When Cs2 Li2 O4 Ti1 in P-1 is calculated with G₀W₀@r2SCAN, before the exciton, the computed Eg (G0W0, no excitonic correction) is 6.50 eV.
When K3NiCl5 in P63/mcm is calculated with r2SCAN+U, the density is 2.60 g/cm³.
We ran r2SCAN+rVV10 on Cs1 Fe1 Te3 Zr1 in Cmcm and found that its cell volume per atom is 32.0 Å³/atom.
We ran r2SCAN+U on Sr3Cr2O5 in Immm and found that its density is 5.16 g/cm³.